DFT results

optB88-vdW predicts that the (11-20) surface of NiCu (space group P-6m2) (6.2 Å film) (remark: doubtful: it includes the strain energy of another functional's geometry) has a surface energy per unit area of 2.5 J m-2. PET-MAD-S 1.6 (machine-learned potential) gives the (001) surface of alpha-cristobalite GeO2 (space group P41212) (5.5 Å film) a surface energy per unit area of 1.7 J m-2. DFT (LDA) gives a rock salt TiC(0 0 1) slab (space group Fm-3m) (film 12.9 angstroms in thickness) (remark: doubtful: it includes the strain energy of another functional's geometry) a surface energy per unit area of 2.1 J m-2. As measured, TiC (Fm-3m) has a mean surface energy of 1.19 J/m² (face). SevenNet-0 (machine-learned potential) gives a Nb$_2$CN(1 0 0) slab (space group Imm2) (film 7.5 angstroms in thickness) a surface energy per unit area of 2.0 J m-2. PET-OMat-S (machine-learned potential) gives a Mn$_2$CoPd(1 1 0) slab (space group P4/mmm) (film 4.1 angstroms in thickness) a surface energy per unit area of 1.8 J m-2. SevenNet-0 (machine-learned potential) gives a half-Heusler NbFeSb(1 1 0) slab (film 10.5 angstroms in thickness) a surface energy per unit area of 1.3 J m-2. PET-OMat-S (machine-learned potential) predicts that a HfWN$_2$(11-20) slab (space group P-6m2) (film 8.8 angstroms in thickness) has a surface energy per unit area of 2.0 J m-2. WC predicts that a Mg$_2$Hg$_2$ZnTe$_5$(0 1 0) slab (space group Cm) (film 6.8 angstroms in thickness) (remark: doubtful: it includes the strain energy of another functional's geometry) has a surface energy per unit area of 0.3 J m-2.